Calculated properties

formula & space group & system & theory & remark & result \\
\hline
ordered Hf$_{0.5}$Zr$_{0.25}$Ti$_{0.25}$O$_{2}$ & P$\bar{4}$2m & vanadium atom occupying a titanium lattice site, substituted fraction x = 1/4 & SCAN+rVV10 & doubtful & calculated largest energy gap near the Fermi level 1.802 eV \\
Rb2NaInF6 & Fm-3m & Mn substituting for Na, 1 in 4 & DSH & doubtful: the moment doesn't fit the electron count, so bands are partly filled on this k-mesh & calculated largest energy gap near the Fermi level 7.859 eV; calculated occupied-unoccupied gap 0.000 eV; net spin magnetic moment per cell 5 Bohr magnetons; largest local spin magnetic moment μ$_{spin}$ 4.582 Bohr magnetons \\
CsYCdBr6 & P312 & neutral Li interstitial, 27-atom cell & HSE06 & doubtful: the cell's symmetry or starting geometry may have kept it from a lower structure & calculated largest energy gap near the Fermi level 4.456 eV; calculated occupied-unoccupied gap 0.000 eV \\
CsScCdBr6 & P312 & - & SCAN+rVV10 & - & calculated largest energy gap near the Fermi level 3.372 eV; calculated occupied-unoccupied gap 3.372 eV \\